Simulation summary

When gallium on a lattice site paired with indium on a lattice site in diamond-cubic Ge (space group #227) (net spin moment: 0 μB for charge 0, 1 μB for charge -1) is calculated with HSE06 + one-dimensional multiphonon theory (remark: the pair isn't bound at some charges; from an extrapolated curve; near or past the s-wave limit, so it only shows fast capture; such values missed their lab check badly, and real capture can be far faster), the direct multiphonon capture cross-section at 300 K (hole capture at charge -1) is 2.6e-13 cm², the direct multiphonon capture cross-section at 150 K (hole capture at charge -1) is 4.9e-13 cm², the direct multiphonon capture cross-section at 450 K (hole capture at charge -1) is 1.6e-13 cm², the direct multiphonon capture coefficient at 300 K (hole capture at charge -1) is 4.8e-06 cm³/s and the activation energy of the capture cross-section near 300 K (hole capture at charge -1) is -0.03 eV. When a Cl atom (bonded to Cl, and to Zr of the surface; accepting an H bond from O) of intact adsorbed Cl2 on OH-terminated m-ZrO2(-111) (4.5 bridging OH nm⁻²) (θ = 0.75 nm⁻²) is calculated with r2SCAN ΔSCF on r2SCAN+rVV10 geometries (remark: not checked against measurements; at best metastable, as a reacted form is lower; a bond of the surface opens; less sure, as electrons probably drifted into a level that the hole pulls down), the core-level Cl 2p3/2 binding-energy shift (relative to Cl bonded to Cl in gaseous Cl2) is -4.53 eV and the final-state (screening) part of the Cl 2p3/2 shift (relative to Cl bonded to Cl in gaseous Cl2) is -2.60 eV. We ran r2SCAN-D4/SMD//B3LYP-D4 on Ge(OH)3–OGe(OH)3 + H2O (aqueous Ge–O cleavage, GeO2 cluster model) (etchant at 1 mol/L, no additional explicit waters, direct adduct-free path) (remark: this method missed its lab check) and found that its Gibbs energy barrier at 25 °C (largest rise from the reactants or any minimum reached first) is 91.4 kJ/mol and its log10 of the Eyring rate per bond in s⁻¹ (25 °C, in pure water) is -3.2. We ran r2SCAN+rVV10 on a zero-bias junction of w-Al0.67Sc0.33N(0001) with Ti-terminated TiN(111) on both sides (8 cation planes thick, ordered alloy with zigzag chains of the rarer cation, rock-salt TiN strained to fit the film, abrupt single-domain model, polarized from bottom to top, with one N vacancy in the outermost layer at the bottom interface, one per 55 Å², neutral cell, planes counted from the interface that the polarization points away from) (remark: not checked against measurements; the electrode is strained by up to 5.6%) and found that its density of states at the Fermi level in cation plane 1 is 0.082 per eV per cation, its density of states at the Fermi level in cation plane 2 is 0.011 per eV per cation, its density of states at the Fermi level in cation plane 3 is 0.0015 per eV per cation, its density of states at the Fermi level in cation plane 4 is 0.00023 per eV per cation, its density of states at the Fermi level in cation plane 5 is 0.00021 per eV per cation and its density of states at the Fermi level in cation plane 6 is 0.00093 per eV per cation.